Simulation summary

monoclinic TaGaSrO₅ (C2/c) by DFT-r2SCAN → Young's modulus 135 GPa
Cu3Au-type Ir₃Sc by DFT-r2SCAN → Young's modulus 318 GPa
rhombohedral Bi₁₀Te₃ (R3̄m) by DFT-r2SCAN → Young's modulus 38 GPa
orthorhombic ZnBa₂S₃ (Pnma) by DFT-r2SCAN → Young's modulus 67 GPa